At the rev-vdW-DF2 level, Co substitutional at the Se site of freestanding single-layer 2H-WSe2 shows a preferred charge state when the Fermi level lies at the middle of the band gap of 0.00 e. At the HSE06 hybrid DFT level, Sc on W's site in free-standing monolayer 2H-WS2 (remark: a further charge may be stable) shows a preferred charge state when the Fermi level lies at the middle of the band gap of -1 e, a maximum stable charge state of 0.00 e and a minimum stable charge state of -2 e. At the rev-vdW-DF2 level, the Cl-on-S substitutional defect in suspended monolayer 2H-MoS2 subjected to 2% equibiaxial tension shows a preferred charge state when the Fermi level lies at the middle of the band gap of 1 e. According to rev-vdW-DF2, an adatom of Na on free-standing monolayer 2H-MoSe2 has a preferred charge state when the Fermi level lies at the middle of the band gap of 1 e.